Calculated properties

- HfU3K4S8 (R-3m, No. 166): r2SCAN+rVV10 nearest-neighbour bond length d(Hf–S) 2.62 angstrom, nearest-neighbour bond length d(U–S) 2.80 angstrom, nearest-neighbour bond length d(K–S) 3.10 angstrom
- Zn5Ti (Immm, No. 71): r2SCAN formation energy from the elements -0.10 eV per atom